Computed values

compound, space group, case, functional, work function [eV]
Sc₆SbSe₄, C2/m, (10-1) surface plane, r2SCAN, 3.12
Ti2Ge3, Cmce, (110) surface, r2SCAN, 4.50
Sn₂Y, Cmcm, (021) surface plane, r2SCAN, 4.35
tetragonal Ta₅Si₃, -, (101) surface plane, r2SCAN, 4.14
Nb₂Si, I4/mcm, (111) surface plane, r2SCAN, 4.02
Mo₃V, Fm-3m, (210) surface plane, r2SCAN, 4.09
VNb₂B₆, P6/mmm, (11-26) surface plane, r2SCAN, 4.40
HoGeSi, Cmcm, (111) surface plane, r2SCAN, 3.83